Calculated properties

According to DFT (PBE), Hf2Ni12P7 (space group P-6) has a ΔH_f of -0.71 eV atom⁻¹.
According to SevenNet-0+D3(BJ) (machine-learned potential), AlGaIn2Se6 (space group P-6m2) has a ΔH_f of -0.51 eV atom⁻¹.
According to RPBE, CuGeSSe (space group Pmn21) (remark: doubtful: it includes the strain energy of another functional's geometry) has a ΔH_f of -0.13 eV atom⁻¹.
At the optB88-vdW level, Ni3CoGe2Si2 (space group Pm) (remark: doubtful: it includes the strain energy of another functional's geometry) shows a ΔH_f of -0.35 eV atom⁻¹.